Calculated properties

Task: estimate the r2SCAN result for NiSi [Pnma] (MnP-type, b < a < c, uniaxial tension along [100], all other stress components relaxed).
Answer: d_min(Ni–Ni) at peak stress (neighbor pairs of the unstrained lattice) 2.65 Å, d_max(Ni–Ni) at peak stress over the neighbour pairs of the undeformed lattice 2.75 Å, shortest interatomic distance d(Ni–Si) at the highest stress for pairs that were neighbours before straining 2.28 Å, length of the longest original Ni–Si bond at the stress maximum 2.40 Å, d_min(Si–Si) at peak stress (neighbor pairs of the unstrained lattice) 2.65 Å and d_max(Si–Si) at peak stress over the neighbour pairs of the undeformed lattice 2.65 Å

Task: estimate the r2SCAN result for NiAl [Pm-3m] (in tension along [100], other stresses relaxed) (remark: past the first instability in r2SCAN).
Answer: d_min(Ni–Ni) at peak stress (neighbor pairs of the unstrained lattice) 2.53 Å, d_max(Ni–Ni) at peak stress over the neighbour pairs of the undeformed lattice 4.58 Å, d_min(Al–Al) at peak stress (neighbor pairs of the unstrained lattice) 2.53 Å, d_max(Al–Al) at peak stress over the neighbour pairs of the undeformed lattice 4.58 Å, shortest interatomic distance d(Ni–Al) at the highest stress for pairs that were neighbours before straining 2.9 Å and length of the longest original Ni–Al bond at the stress maximum 2.90 Å

Q: What does r2SCAN give for the Σ59 (553)[1-10] symmetric tilt grain boundary in fluorite NiSi2?
A: The minimum Ni–Ni separation is 2.92 Å, the shortest Ni-Si contact is 2.22 Å and the minimum Si–Si separation is 2.24 Å.